{"formula": "Nb14WZn", "sg": "P4/mmm", "case": "neutral Zn-on-Nb antisite (site 2 of 5), 32-atom cell", "xc": "BEEF-vdW", "DOS near E_F (about ±0.4 eV) [states/eV per atom]": 1.032}
{"formula": "F6PdZn (11-20)", "sg": "R-3", "case": "5.0-Å-thick slab", "xc": "r2SCAN+D3(BJ)", "valence band maximum below the vacuum level [eV]": 8.89}
{"formula": "Ni12P7Y2", "sg": "P-6", "xc": "r2SCAN", "unit cell dimension a [Å]": 8.977, "lattice constant c [Å]": 3.671}
{"formula": "Al4Mo2Sc", "sg": "I4/mmm", "xc": "rVV10", "DOS near E_F (about ±0.4 eV) [states/eV per atom]": 0.499}
{"formula": "CuLaNiSi2 (100)", "sg": "I-4m2", "case": "4.1-Å-thick slab", "xc": "HSE06", "remark": "doubtful", "DOS near E_F (about ±0.2 eV) [states/eV per atom]": 0.481}
{"formula": "In2PSb (100)", "sg": "C2", "case": "10.9-Å-thick slab", "xc": "r2SCAN+D3(BJ)-ATM+SOC", "E_vac − E_CBM [eV]": 3.99}
{"formula": "Ba2CaO6Ru", "sg": "Fm-3m", "xc": "LDA", "remark": "not the ground state", "calculated bandgap energy [eV]": 0.00}
{"formula": "SrCaAuAl", "sg": "Amm2", "case": "(110) surface, 9.4 Å film", "xc": "PBEsol", "work function φ [eV]": 3.11}
{"formula": "Ge2LaNiRu (100)", "sg": "I-4m2", "case": "12.2-Å-thick slab", "xc": "SOGGA", "remark": "doubtful: it includes the strain energy of another functional's geometry", "γ_surf [J/m²]": 1.67}
{"formula": "Ra2Sn (111)", "sg": "Fm-3m", "case": "19.6-Å-thick slab", "xc": "HSEsol", "valence band maximum below the vacuum level [eV]": 2.18}
{"formula": "HfPd2Sr (110)", "sg": "P4/mmm", "case": "7.2-Å-thick slab", "xc": "r2SCAN", "DOS near E_F (about ±0.2 eV) [states/eV per atom]": 0.567}
{"formula": "CNb2Si", "sg": "P6_3/mmc", "case": "hafnium at the niobium position, on 1 of 16 sublattice sites", "xc": "r2SCAN+SOC", "energy of substitution [eV]": -0.37}
{"formula": "Bi2CaO6Zr", "sg": "R3", "case": "tin at the bismuth position (site 2 of 2), on 1 of 8 sublattice sites", "xc": "HSE06", "energy of substitution [eV]": 0.71}
{"formula": "MgCd3S3Se", "sg": "Pmmm", "xc": "PBEsol", "bulk modulus B [GPa]": 80}
{"formula": "Al2NbNi (100)", "sg": "I-4m2", "case": "5.7-Å-thick slab", "xc": "MS1", "DOS near E_F (about ±0.2 eV) [states/eV per atom]": 0.684}
{"formula": "Na5GaGe2", "sg": "P21/m", "case": "neutral Ga-on-Na antisite (12-fold site), 32-atom cell", "xc": "r2SCAN", "avg. 1NN radial relaxation around the defect (+ outward, − inward) [Å]": -0.152, "largest displacement of a host atom [Å]": 0.452}
{"formula": "AlCo4Ga3Hg4Rh4", "sg": "P-43m", "xc": "SOGGA", "remark": "doubtful: it includes the strain energy of another functional's geometry", "E_f [eV per atom]": -0.06}
{"formula": "IGZO", "sg": "R3m", "case": "iridium at the gallium position, on 1 of 4 sublattice sites", "xc": "PET-OMat-S (machine-learned potential)", "energy of substitution [eV]": 5.75}
{"formula": "Bi3CuHf2", "sg": "P-4m2", "case": "neutral missing bismuth atom (5-fold site), simulation box of 24 atoms", "xc": "r2SCAN", "DOS near E_F (about ±0.4 eV) [states/eV per atom]": 0.496}
{"formula": "O5Sc2Ti (010)", "sg": "Cmcm", "case": "10.2-Å-thick slab", "xc": "HSE06", "E_vac − E_CBM [eV]": 2.93}
{"formula": "GaHRbSb", "sg": "P3m1", "case": "neutral neon in an interstitial position, 36-atom supercell, referenced to the pure elements", "xc": "TPSS", "remark": "doubtful: it includes the strain energy of another functional's geometry", "formation energy E_f [eV]": 0.80}
{"formula": "SiSn", "sg": "C2", "xc": "HSE06", "calculated maximum gap around the Fermi energy [eV]": 0.689, "calculated energy of the lowest unoccupied state relative to the highest occupied state [eV]": 0.689}
{"formula": "Ir8Rh", "case": "(100) thin film, approx. thickness: 8 Å, orientation: {110} (parent cubic basis), substitution: Co for outermost Ir", "xc": "MS1", "work function φ [eV]": 4.54}
{"formula": "AsBiSr", "sg": "Cmcm", "case": "neutral missing bismuth atom, 30-atom supercell, referenced to the pure elements", "xc": "vdW-DF3-opt1", "remark": "doubtful: it includes the strain energy of another functional's geometry", "formation energy E_f [eV]": 0.90}